Computed values

Calculations on H2O adsorbed on a full inhibitor layer of benzotriazole (bound by benzotriazole + OH* → C6H4N3* + H2O; 4.2 per nm²) on amorphous HfO₂ with 6.7 OH/nm² (1.19 nm² cell, gas at 10 Pa) with transition-state theory on ωB97M-V//r2SCAN+rVV10 (remark: r2SCAN+rVV10 missed its lab check on layers' densities and losses; one patch of a glass that a learned potential made) yield a log10(θ) at adsorption-desorption equilibrium for the intact molecule, 250 °C, reactions ignored of -2.5. Calculations on trimethylgallium adsorbed on a full inhibitor layer of butanethiol (bound by BuSH → C4H9S* + ½ H2; 5.6 per nm²) on bare TiN(100) (1.78 nm² cell, gas at 10 Pa) with transition-state theory on r2SCAN+rVV10 (remark: not checked against measurements; its electronic state is in doubt; the reference layer relaxed to a lower form; with estimated vibrations) yield a log10(θ) at adsorption-desorption equilibrium for the intact molecule, 250 °C, reactions ignored of -9.2.